DFT results

Q: What does PBEsol on r²SCAN+rVV10 geometries give for a free-standing (111) slab of polar orthorhombic (Pca21) ZrO$_2$ with 5 cation layers ([001] polar axis, 1×2 in-plane cell, 1 F⁻ per 92 Å² cell added to the positive side, each paired with one F replacing O on the negative side) (remark: not checked against measurements)?
A: The energy of the uncleaved crystal above the bulk monoclinic phase (space group P21/c) is 52.3 meV per cation and the vacuum level difference between the polar faces (positive minus negative) is -0.48 eV.